vdW-DF-C09 predicts that H₂ILa [R3̄m] (+4.5% shear, axes [112̄0] and [11̄00]) has an energy relative to the unstrained structure of 4.847 meV atom⁻¹ and a shear stress of 1.711 GPa.

rVV10 predicts that Ge₃Si₂Sn [Cm] (+2% biaxial strain in (001), no Poisson relaxation) has an energy relative to the unstrained structure of 8.469 meV atom⁻¹ and a ⟨σ_∥⟩ (tension positive) of 2.564 GPa.

r²SCAN+rVV10+SOC predicts that AgAl₂CuTe₄ [I4̄] (+3% biaxial strain in (100), no Poisson relaxation) has an energy relative to the unstrained structure of 17.55 meV atom⁻¹ and a ⟨σ_∥⟩ (tension positive) of 3.063 GPa.

DFT-r2SCAN gives La₂O₅Pd₂ [P4₂/m] (+3% shear, axes [001] and [110]) an energy relative to the unstrained structure of 1.927 meV atom⁻¹ and a shear stress of 1.459 GPa.

SevenNet-l3i5 (machine-learned potential) gives OSc₆ [P3̄1m] (-1.5% strain applied along the [0001] axis) an energy relative to the unstrained structure of 1.627 meV atom⁻¹ and an axial stress under uniaxial loading (tensile positive) of -1.714 GPa.

DFT (LDA) gives AlCaGaS₂Se₂ [P2₁] (under biaxial strain of -0.8% in the (010) plane) an energy relative to the unstrained structure of -0.225 meV atom⁻¹ and a ⟨σ_∥⟩ (tension positive) of -0.567 GPa.

r²SCAN+SOC gives AgLaLi₂P₂ [P3̄m1] (-1.5% strain applied along the [0001] axis) an energy relative to the unstrained structure of 1.551 meV atom⁻¹ and an axial stress under uniaxial loading (tensile positive) of -1.826 GPa.

MACE-MPA-0+D3(BJ) (machine-learned potential) predicts that 2H-WS2 [P63/mmc] (+0.75% biaxial strain in the (0001) plane) has an energy relative to the unstrained structure of 1.942 meV atom⁻¹ and a ⟨σ_∥⟩ (tension positive) of 2.271 GPa.

DFT (LDA) predicts that ordered GeS₀.₂Se₀.₆Te₀.₂ [R3m] (under biaxial strain of +1% in the (0001) plane) has an energy relative to the unstrained structure of 1.545 meV atom⁻¹ and a ⟨σ_∥⟩ (tension positive) of 1.106 GPa.

DFT-r2SCAN gives Cd₂Rb₂S₄Sr [C2/m] (under biaxial strain of -1% in the (001) plane) an energy relative to the unstrained structure of 1.230 meV atom⁻¹ and a ⟨σ_∥⟩ (tension positive) of -0.690 GPa.

MACE-MPA-0 (machine-learned potential) predicts that Cl₂Cs [I4/mmm] (-0.5% strain applied along the [100] axis) has an energy relative to the unstrained structure of 0.046 meV atom⁻¹ and an axial stress under uniaxial loading (tensile positive) of -0.065 GPa.

MACE-MPA-0 (machine-learned potential) predicts that Ca₂F₈Sn [C2/m] (+0.75% shear, axes [010] and [001]) has an energy relative to the unstrained structure of 0.040 meV atom⁻¹ and a shear stress of 0.116 GPa.

optPBE-vdW gives MgS₃Zn₂ [P3m1] (+1% biaxial strain in (0001), no Poisson relaxation) an energy relative to the unstrained structure of 1.806 meV atom⁻¹ and a ⟨σ_∥⟩ (tension positive) of 1.456 GPa.

MEAM (force field) gives CsCl-type MnNi (+4.5% strain applied along the [001] axis) an energy relative to the unstrained structure of -12.44 meV atom⁻¹ and an axial stress under uniaxial loading (tensile positive) of -8.286 GPa.

optB86b-vdW gives rhombohedral KNbO3 [R3m] (+3% shear strain between [11-20] and [1-100]) an energy relative to the unstrained structure of 2.625 meV atom⁻¹ and a shear stress of 2.072 GPa.

r²SCAN+D4 predicts that ordered Cd₀.₇₅Zn₀.₂₅S₀.₇₅Te₀.₂₅ [P3m1] (under biaxial strain of +1.5% in the (0001) plane) has an energy relative to the unstrained structure of 3.137 meV atom⁻¹ and a ⟨σ_∥⟩ (tension positive) of 1.280 GPa.

DFT-PBEsol predicts that InGaAl2N4 [P-42m] (+2.4% biaxial strain in the (110) plane) has an energy relative to the unstrained structure of 15.15 meV atom⁻¹ and a ⟨σ_∥⟩ (tension positive) of 8.504 GPa.

SevenNet-0 (machine-learned potential) gives wolframite-type scandium orthotantalate (+1.5% biaxial strain in (010), no Poisson relaxation) an energy relative to the unstrained structure of 6.700 meV atom⁻¹ and a ⟨σ_∥⟩ (tension positive) of 5.804 GPa.

PET-MAD-S 1.6 (machine-learned potential) predicts that Ag₂BO₄Sc [I4̄] (+3.6% shear, axes [100] and [001]) has an energy relative to the unstrained structure of 0.302 meV atom⁻¹ and a shear stress of 0.408 GPa.

non-SCC DFTB (tight binding) predicts that orthorhombic tridymite (silicon(IV) oxide) [C222₁] (under biaxial strain of +2% in the (100) plane) has an energy relative to the unstrained structure of 3.415 meV atom⁻¹ and a ⟨σ_∥⟩ (tension positive) of 1.911 GPa.

CHGNet 0.3.0 (machine-learned potential) gives ZnPd2Cu [Fm-3m] (+1.6% biaxial strain in the (110) plane) an energy relative to the unstrained structure of 3.015 meV atom⁻¹ and a ⟨σ_∥⟩ (tension positive) of 2.095 GPa.

r²SCAN+D3(BJ) predicts that Bi₂S₂Se [R3̄m] (+0.8% strain applied along the [11̄00] axis) has an energy relative to the unstrained structure of 0.369 meV atom⁻¹ and an axial stress under uniaxial loading (tensile positive) of 0.555 GPa.

GFN1-xTB (tight binding) predicts that CSi₆Sn [P4̄2m] (under biaxial strain of +1.2% in the (001) plane) has an energy relative to the unstrained structure of 2.231 meV atom⁻¹ and a ⟨σ_∥⟩ (tension positive) of 1.530 GPa.

SevenNet-l3i5+D3(BJ) (machine-learned potential) predicts that HfS₂ (hafnium(IV) sulfide) [R3̄m] (+0.5% strain applied along the [0001] axis) has an energy relative to the unstrained structure of 0.081 meV atom⁻¹ and an axial stress under uniaxial loading (tensile positive) of 0.237 GPa.

GAM gives PbTe (lead monotelluride) [P6₃/mmc] (+1.6% strain along the [112̄0] axis, no transverse cell relaxation) an energy relative to the unstrained structure of 1.168 meV atom⁻¹ and an axial stress under uniaxial loading (tensile positive) of 0.693 GPa.

rVV10 gives As₂Bi₄Se₃ [P3̄m1] (-3% strain along the [11̄00] axis, no transverse cell relaxation) an energy relative to the unstrained structure of 8.299 meV atom⁻¹ and an axial stress under uniaxial loading (tensile positive) of -3.112 GPa.

DFT (LDA) gives ScAlN2 [P4/mmm] (+1.2% biaxial strain in the (001) plane) an energy relative to the unstrained structure of 4.301 meV atom⁻¹ and a ⟨σ_∥⟩ (tension positive) of 5.652 GPa.

PET-MAD-S 1.6 (machine-learned potential) gives InP (indium monophosphide) (+2.4% strain along the [110] axis, no transverse cell relaxation) an energy relative to the unstrained structure of 4.788 meV atom⁻¹ and an axial stress under uniaxial loading (tensile positive) of 2.520 GPa.

MACE-MPA-0 (machine-learned potential) predicts that C₂HfNbTa [Imm2] (under biaxial strain of -2% in the (001) plane) has an energy relative to the unstrained structure of 16.57 meV atom⁻¹ and a ⟨σ_∥⟩ (tension positive) of -10.07 GPa.

DFT-PBEsol predicts that ordered Mg₀.₅Cd₀.₅GeAs₂ [I4̄] (-1% strain applied along the [100] axis) has an energy relative to the unstrained structure of 0.392 meV atom⁻¹ and an axial stress under uniaxial loading (tensile positive) of -0.502 GPa.

optB88-vdW gives ordered SnS₀.₂₅Se₀.₂₅Te₀.₅ [R3m] (under biaxial strain of +2.4% in the (112̄0) plane) (remark: doubtful: the cells may differ in a second way, such as a distortion that only some of them made, so their differences needn't come from the stated change) an energy relative to the unstrained structure of 6.282 meV atom⁻¹.

DFT (LDA) gives zinc-blende AlAs [F-43m] (-0.75% biaxial strain in the (001) plane) an energy relative to the unstrained structure of 0.918 meV atom⁻¹ and a ⟨σ_∥⟩ (tension positive) of -0.861 GPa.